Calculated properties

r²SCAN+rVV10 gives a surface O atom (bonded to 2 Al, and to Si of the adsorbate; 2.0 Å below the adsorbate-free surface's top heavy atom) beside the adsorbed product of the step O-H* + SiH(NMe2)3 → O-SiH(NMe2)2* + HNMe2 on chlorinated α-Al2O3(0001), with 5.1 terminal Cl and 5.1 bridging OH per nm² (at a coverage of 0.73/nm²) (remark: the product may have lower forms) a shortest O-Al bond distance of 1.83 Å, a largest bond length d(O–Al) of 2.21 Å and an interatomic distance of the O-Si bond (substrate to adsorbate) of 1.68 Å.